Simulation summary

Within ωB97M(2)//PBE0-D3(BJ), the gas-phase reaction MoO2I2 + SiH4 → MoO2HI + SiH3I (remark: not checked against measurements) is found to have a reaction enthalpy at 298 K of 74.4 kJ/mol.
the gas-phase protolysis Si(CH3)3(N(CH3)2) + CH3OH → Si(CH3)2(N(CH3)2)(OCH3) + CH4 was studied in ωB97M-V//ωB97X-D3(BJ), where its reaction enthalpy at 298 K equals -120.9 kJ/mol, its Gibbs energy of reaction at 100 °C and 1 bar equals -113.3 kJ/mol, its Gibbs energy of reaction at 200 °C and 1 bar equals -110.6 kJ/mol, its Gibbs energy of reaction at 300 °C and 1 bar equals -107.8 kJ/mol and its Gibbs energy of reaction at 400 °C and 1 bar equals -104.8 kJ/mol.
the gas-phase reaction B(vinyl)Cl2 → BHCl2 + C2H2 was studied in r2SCAN-D4//PBE0-D3(BJ) (remark: not checked against measurements), where its reaction enthalpy at 298 K equals 218.2 kJ/mol.
Within PW6B95-D3(BJ)//ωB97X-D3(BJ), the gas-phase reaction HfCl4 + HOSiH2OSiH2OH → Hf(OSiH2OSiH2OH)Cl3 + HCl (second reactant: a molecular model of a pair of neighbouring silanols; surface modeled: silica) (remark: not checked against measurements; the new group bends back onto the metal, which a surface may not allow) is found to have a reaction enthalpy at 298 K of -53.8 kJ/mol.